DFT results

Crystal  Symmetry  Case  Method  Remark  Result
Pd at the Mo(110)/α-quartz SiO$_2$(0001) coincidence interface with O-terminated SiO$_2$  -  solute on an Mo site, 0.6 Å from the interface, 1.19 nm²/solute, 17:6 matched surface cells, rotated 4.7°, SiO$_2$ strained by -0.9%/-4.3%  DFT (r2SCAN)  not checked against measurements; an idealized interface, with no sites tried inside the SiO2; the partner has distorted  solute segregation energy, referenced to a substitutional site in bulk Mo (negative values favour segregation) -0.94 eV
reaction IrF6* → IrF5* + F* on Si-terminated IrSi(011) (axes b < a < c) precovered with 3.8 N(CH3)2 per nm²  -  periodic surface cell of 1.57 square nanometres  harmonic transition-state theory on rev-vdW-DF2  this method missed its lab check on clean surfaces' barriers; the layer rearranges into a higher form than its reference, and a lower one may exist; any barrier to entering the layer is left out; may be too fast, as any rise to the separated fragments isn't counted  log₁₀ of the reaction probability per gas-surface collision at 300 °C, without blocking by the layer 0.0
decomposition of adsorbed COH to adsorbed OH and adsorbed atomic carbon on the Ir(100) surface  -  -  rev-vdW-DF2  this method missed its lab check  forward barrier E$_a$,fwd, referenced to the adsorbed reactant 1.34 eV
Ru2Al3  I4/mmm  dissolved Ga, rich limits set by the pure elements or spontaneous vacancies, ignoring other compounds  PBEsol on r2SCAN geometries  the same calculation in r2SCAN missed its lab check; this route is in doubt  equilibrium activation energy for diffusion by the Ru vacancy mechanism, relative to its most stable site (Ru-rich limit) 7.57 eV; Q (V_Al mechanism, equilibrium, Ru-rich, from the most stable site) 2.83 eV; Q (V_Ru mechanism, equilibrium, Al-rich, from the most stable site) 3.64 eV; equilibrium activation energy for diffusion by the Al vacancy mechanism, relative to its most stable site (Al-rich limit) 4.49 eV
wurtzite AlN  P63mc  Ca on Al's site next to Ca on Al's site, charge -1, spin 1/2, about Cs symmetry, nucleus: Ca with 4 N at 2.18 to 2.24 Å, part of the defect, 2.21 Å from the atom with the most spin  DD-PBE0 on HSE06 geometries  -  C$_Q$(⁴³Ca) -3.19 MHz; spin-up minus spin-down electron count in the atom's Voronoi cell 0.036 electrons
the product complex of the gas-phase ligand exchange MoHCl4 + AlH3 → MoH2Cl3 + AlH2Cl  -  doublet  PBE0-D3(BJ)//ωB97X-D3(BJ) (ωB97X-V for some structures)  not checked against measurements  ΔH(298 K) relative to separated reactants -248.2 kJ/mol
Rh(CH2CHCH2)(CO)2 adsorbed on Si-terminated MnP-type RhSi(011) (axes b < a < c) precovered with 3.8 CH2CHCH2 per nm²  -  periodic surface cell of 1.58 square nanometres  r2SCAN+rVV10//rev-vdW-DF2  the same calculation in rev-vdW-DF2 missed its lab check on clean surfaces; the layer has a lower arrangement that the search missed  E$_{ads}$ (negative if bound) -2.13 eV; shift in adsorption energy vs. the clean surface (positive if weaker) 1.02 eV
amorphous Ga-Zn oxide (Ga:Zn = 2:1)  -  Ga atom (bonded to 4 O and 1 H; to 5 O without the defect; 1.76 Å from the defect) at interstitial H (charge -1; as H on metal; nearest metals Ga at 1.7 Å, Ga at 1.8 Å, Zn at 2.7 Å, Zn at 3.0 Å and Ga at 3.1 Å)  HSE06 on r2SCAN geometries  such values missed their lab check; a learned potential made the glass; usually not the lowest form at this charge  ⁷¹Ga quadrupole coupling constant (C_Q) 6.3 MHz
Al$_8$SbAs$_7$  F$\bar{4}$3m, #216  Hf-for-Al substitution (Hf$_\text{Al}$), ordered alloy, 16e, As×4 at 2.48 Å on average, atoms exchanged with elemental reservoirs  rev-vdW-DF2 with HSE06 band edges  not checked against measurements  defect formation energy E^f for a mid-gap Fermi level 0.94 eV; thermodynamically stable charge state at E$_F$ = E$_{VBM}$ + E$_g$/2 1 e
normal Si–Si bond carrying 2 additional H atoms close to the interface of Si$_4$O$_5$N$_2$ on Si(001)  -  in the amorphous Si$_4$O$_5$N$_2$, 0.1 Å away from interface 2  hybrid DFT (HSE06)  one site in one model; the passivant doesn't stay bonded at the defect; the defect moves or rebonds away from this site  M$_{tot}$ (spin) for charge state +2 0.00 μB
amorphous phase of In-Ga-Zn-O with 1:2:1 cation stoichiometry  -  In atom (bonded to 5 O; 3.71 Å from the defect) at an O vacancy holding one H (charge +1; as H on metal; the missing O was bonded to 2 In and 1 Ga; nearest metals Ga at 1.9 Å, In at 2.3 Å, In at 2.3 Å, Zn at 3.0 Å and In at 3.7 Å)  DFT (r2SCAN)  not checked against measurements; a learned potential made the glass; without the cell's charged background, about 0.2 eV higher per unit of positive charge; with the core hole its sign may differ  initial-state In 1s core-level binding energy shift relative to the In average in the defect-free film 0.02 eV; initial-state ΔBE(In 1s) vs. the same atom without the defect 0.18 eV
alpha-Al2O3  R-3c  interstitial Pt, net spin 0 μB at charge 0 and 1 μB at charge -1, in a metastable form at charge 0  DD-r2SCAN  one charge is never the lowest (negative U)  total mass-weighted distortion ΔQ (0/-1) 7.99 amu^½ Å; peak atomic displacement for the 0/-1 charge-state pair 0.65 Å